Computed values

At the ωB97M(2) with measured sublimation enthalpies level, the reaction Ru(EtCp)2(g) + 37/2 O2(g) → Ru(s) + 14 CO2(g) + 9 H2O(g) (remark: the same calculation in ωB97M-V missed its lab check) shows a ΔH_rxn(298 K) of -78.83 eV.

At the CCSD(T) with measured sublimation enthalpies level, the reaction IrCl(CO)3(g) + 3/2 HCHO(g) → Ir(s) + 9/2 CO(g) + H2(g) + HCl(g) shows a ΔH_rxn(298 K) of 1.26 eV.

According to ωB97M-V with measured sublimation enthalpies, the reaction Rh(CH2CHCH2)(CO)2(g) + 1/4 N2H4(g) → Rh(s) + CH3CHCH2(g) + 2 CO(g) + 1/4 N2(g) (remark: this method missed its lab check) has a ΔH_rxn(298 K) of -0.66 eV.

According to CCSD(T) with measured sublimation enthalpies, the reaction MoH2Cp2(g) + 7 CH3OH(g) → Mo(s) + 7 CO(g) + 10 CH4(g) has a ΔH_rxn(298 K) of -4.12 eV.

According to ωB97M(2) with measured sublimation enthalpies and rev-vdW-DF2's formation energy of the solid, the reaction IrH(PF3)4(g) + SiCl4(g) + 3/2 H2(g) → IrSi(s) + 4 PF3(g) + 4 HCl(g) (remark: the same calculation in ωB97M-V missed its lab check) has a ΔH_rxn(298 K) of 4.70 eV.

According to CCSD(T) with measured sublimation enthalpies and rev-vdW-DF2's formation energy of the solid, Ni(PF3)4(g) + 2 SiH4(g) → NiSi2(s) + 4 PF3(g) + 4 H2(g) has a ΔH_rxn(298 K) of 0.24 eV.

At the ωB97M(2) with measured sublimation enthalpies and rev-vdW-DF2's formation energy of the solid level, the reaction Co(CO)3(NO)(g) + 3/2 Al(CH3)2Cl(g) → CoAl(s) + 1/2 AlCl3(g) + HCN(g) + 4 CO(g) + 2 H2(g) + CH4(g) (remark: the same calculation in ωB97M-V missed its lab check) shows a ΔH_rxn(298 K) of 2.58 eV.

According to CCSD(T) with measured sublimation enthalpies and rev-vdW-DF2's formation energy of the solid, the reaction TiBr4(g) + 3 Al(CH3)3(g) → Al3Ti(s) + 5/2 C2H6(g) + 4 CH3Br(g) has a ΔH_rxn(298 K) of 2.32 eV.

At the ωB97M-V with measured sublimation enthalpies and rev-vdW-DF2's formation energy of the solid level, the reaction 3 Ir(CH2CHCH2)3(g) + 5 SiH4(g) → Ir3Si5(s) + 9 CH3CHCH2(g) + 11/2 H2(g) (remark: this method missed its lab check) shows a ΔH_rxn(298 K) of -11.82 eV.

At the ωB97M(2) with measured sublimation enthalpies and rev-vdW-DF2's formation energy of the solid level, the reaction Rh(acac)(CO)2(g) + 2 SiH2Cl2(g) → RhSi(s) + CH3CCH(g) + SiCl2(g) + CH2CO(g) + 2 CO(g) + 1/2 H2(g) + 2 HCl(g) + H2O(g) (acac: acetylacetonate) (remark: the same calculation in ωB97M-V missed its lab check) shows a ΔH_rxn(298 K) of 4.86 eV.

According to ωB97M-V with measured sublimation enthalpies and rev-vdW-DF2's formation energy of the solid, the reaction MoO2Cl2(g) + 5 SiH3CH3(g) → MoSi2(s) + SiCl2(g) + 2 SiO(g) + 15/2 H2(g) + 5 CH3(g) (remark: this method missed its lab check) has a ΔH_rxn(298 K) of 10.19 eV.

According to CCSD(T) with measured sublimation enthalpies and rev-vdW-DF2's formation energy of the solid, TiI4(g) + 2 SiH4(g) → TiSi2(s) + 2 H2(g) + 4 HI(g) has a ΔH_rxn(298 K) of 1.75 eV.

According to ωB97M-V with measured sublimation enthalpies and rev-vdW-DF2's formation energy of the solid, the reaction 3 Rh(Me-amd)(CO)2(g) + 4 SiH3N(CH3)2(g) → Rh3Si4(s) + 3 CH3NCCH2(g) + 4 CH3NCH2(g) + 3 HCN(g) + 6 CO(g) + 25/2 H2(g) (Me-amd: N,N'-dimethylacetamidinate) (remark: this method missed its lab check) has a ΔH_rxn(298 K) of 9.23 eV.